{"compound": "InGa₃Sb₂", "space_group": "#164", "method": "PBEsol", "remark": "doubtful: the cell and its end members may not have kept one structure", "energy of mixing from In2Sb and Ga2Sb in the P63/mmc structure [meV/atom]": -0.630}